{"compound": "monoclinic La₄PdO₇", "space_group": "C2/m", "method": "r²SCAN + SOC", "remark": "The undoped crystal's own electrons and holes change the coefficient by 10 μV/K or more up to 10¹⁸ per cm³ at 600 K and up to 10²⁰ at 900 K, and the second set's often at heavier doping and lower temperature too. Those values, of which some even have their sign reversed, hang on the gap, and on giving electrons and holes the same relaxation time. r2SCAN usually makes a gap too narrow. HSE06 gives these bands a gap of 2.17 eV", "σ/τ (undoped, best-conducting axis, 600 K) [×10¹⁸ per Ω m s]": 0.056, "σ/τ (undoped, best-conducting axis, 900 K) [×10¹⁸ per Ω m s]": 0.88, "undoped σ/τ along the second-best conducting axis at 600 K [×10¹⁸ per Ω m s]": 0.0057, "undoped σ/τ along the second-best conducting axis at 900 K [×10¹⁸ per Ω m s]": 0.072, "lowest principal conductivity over scattering time at 600 K without doping [×10¹⁸ per Ω m s]": 0.00067, "lowest principal conductivity over scattering time at 900 K without doping [×10¹⁸ per Ω m s]": 0.0080}
{"compound": "chalcopyrite ZnSiP₂", "method": "r²SCAN + SOC", "undoped electrical conductivity over relaxation time at 900 K [×10¹⁸ per Ω m s]": 0.00061}
{"compound": "monoclinic Bi₂Te₂Se", "space_group": "P2₁/m", "method": "HSE06 + SOC", "undoped electrical conductivity over relaxation time at room temperature [×10¹⁸ per Ω m s]": 0.17, "undoped electrical conductivity over relaxation time at 600 K [×10¹⁸ per Ω m s]": 2.1, "undoped electrical conductivity over relaxation time at 900 K [×10¹⁸ per Ω m s]": 6.2}
{"compound": "rhombohedral Ca₃GeN₃", "space_group": "R3̄", "method": "r²SCAN + SOC", "remark": "The undoped crystal's own electrons and holes change the coefficient by 10 μV/K or more up to 10¹⁸ per cm³ at 600 K and up to 10¹⁹ at 900 K, and the second set's often at heavier doping and lower temperature too. Those values, of which some even have their sign reversed, hang on the gap, and on giving electrons and holes the same relaxation time. r2SCAN usually makes a gap too narrow. HSE06 gives these bands a gap of 1.26 eV", "undoped conductivity σ along lattice vector a divided by scattering time τ at 600 K [×10¹⁸ per Ω m s]": 0.0035, "undoped conductivity σ along lattice vector a divided by scattering time τ at 900 K [×10¹⁸ per Ω m s]": 0.076, "intrinsic σ/τ along c at 600 K [×10¹⁸ per Ω m s]": 0.0043, "intrinsic σ/τ along c at 900 K [×10¹⁸ per Ω m s]": 0.092}
{"compound": "C6H4Cu2N4S2", "space_group": "P21/c", "method": "r²SCAN + SOC", "remark": "The undoped crystal's own electrons and holes change the coefficient by 10 μV/K or more up to 10¹⁹ per cm³ at 900 K, and the second set's often at heavier doping and lower temperature too. Those values hang on the gap, and on giving electrons and holes the same relaxation time. r2SCAN usually makes a gap too narrow. HSE06 gives these bands a gap of 2.05 eV", "undoped electrical conductivity over relaxation time at 600 K [×10¹⁸ per Ω m s]": 0.00056, "undoped electrical conductivity over relaxation time at 900 K [×10¹⁸ per Ω m s]": 0.024}
{"compound": "Ti₂TlC MAX phase", "method": "r²SCAN + SOC", "remark": "The undoped crystal's own electrons and holes change the coefficient by 10 μV/K or more up to 10²¹ per cm³ at 300 K, up to 10²¹ at 600 K and up to 10²¹ at 900 K, and the second set's often at heavier doping and lower temperature too. Those values hang on the overlap, and on giving electrons and holes the same relaxation time. r2SCAN can close a real gap. HSE06 gives these bands no gap", "undoped electrical conductivity over relaxation time at room temperature [×10¹⁸ per Ω m s]": 250, "undoped electrical conductivity over relaxation time at 600 K [×10¹⁸ per Ω m s]": 250, "undoped electrical conductivity over relaxation time at 900 K [×10¹⁸ per Ω m s]": 250}
{"compound": "HgGa2Se2", "space_group": "R-3m", "method": "r²SCAN + SOC", "undoped electrical conductivity over relaxation time at 900 K [×10¹⁸ per Ω m s]": 0.0018}
{"compound": "hexagonal Li₃As", "space_group": "P6₃/mmc", "method": "HSE06 + SOC", "undoped electrical conductivity over relaxation time at 600 K [×10¹⁸ per Ω m s]": 0.00013, "undoped electrical conductivity over relaxation time at 900 K [×10¹⁸ per Ω m s]": 0.0082}